crystal & space group & case & theory & remark & result \\
\hline
Mg2TiAu3 & P4/mmm & (101) surface, 6.0 Å film & PBEsol+DMFT & - & long-time d-shell moment in the paramagnet (maximum over sites) 0.762 Bohr magnetons; maximum instantaneous local moment of a d shell 1.782 Bohr magnetons; quasi-particle mass in units of the bare band mass 1.656 \\
YCuSe2 & P2_1/c, no. 14 & point defect La_Y, 1 in 8 & r2SCAN & - & calculated widest band gap in the vicinity of the Fermi level 1.194 eV; calculated energy gap between occupied and unoccupied states 1.194 eV \\
Al2B5N7 & R3m, no. 160 & - & HSE06 & - & calculated widest band gap in the vicinity of the Fermi level 4.302 eV; calculated energy gap between occupied and unoccupied states 4.302 eV \\
InGaO2 & R-3m & (11-20) surface, 6.0 Å film & r2SCAN & - & mean nearest-neighbour distance 1.982 angstrom; film thickness (nucleus to nucleus) 4.668 angstrom; closest atom–atom distance 1.838 angstrom \\
Sr2MgZn(110) & P4/mmm, no. 123 & 13.7 Å film & r2SCAN & - & surface energy σ 0.54 J/m^2 \\
Sc4SiGeO10 & I-4m2, no. 119 & - & MGGAC & - & direction-averaged hole mass mh (harmonic mean) 2.038 m_0 \\
RbO2Cl & Cmcm, no. 63 & - & HSE06 & - & calculated band gap 4.45 eV \\
BaAg2Bi2 & P-1, no. 2 & point defect In_Ag (6-fold site), 1 in 12 & LDA & doubtful: it includes the strain energy of another functional's geometry & ΔE_sub -0.03 eV \\
Zr6PdBi2 & P31m & Cd substituting for Bi, 1 in 6 & MS-B86bl & doubtful: it includes the strain energy of another functional's geometry & ΔE_sub 1.37 eV \\
Zn5S2Te3 & I-4m2 & (100) surface, 6.2 Å film & r2SCAN & doubtful: the cells may differ in a second way, such as a distortion that only some of them made, so their differences needn't come from the stated change & calculated band gap 1.81 eV \\
TiIrSi & Pnma, no. 62 & - & r2SCAN & - & a-axis length 6.263 angstrom; lattice parameter b 3.855 angstrom; lattice constant c 7.208 angstrom \\
Hf2TaSe6 & - & neutral point defect V_Hf in a sheet, 27-atom cell & PBEsol & doubtful & DOS within ~0.4 eV of EF 0.322 states/eV per atom \\
K3TaSe2Po2 & Fmm2 & W substituting for Ta, 1 in 4 & DD-RSH-CAM & - & calculated energy gap between occupied and unoccupied states 1.777 eV; total spin moment per cell 1 Bohr magnetons; highest spin moment of any atom 0.835 Bohr magnetons \\
BaZn2 & Imma & (110) surface, 10.5 Å film & HISS & doubtful: it includes the strain energy of another functional's geometry & surface energy σ 0.58 J/m^2 \\
MgCd3ZnTe5(11-20) & R3m, no. 160 & 6.8 Å film & PBEsol & - & E_vac − E_VBM 5.34 eV \\
Y2Pd5Cu5 & Pmmm & - & HISS & - & DOS within ~0.4 eV of EF 0.241 states/eV per atom \\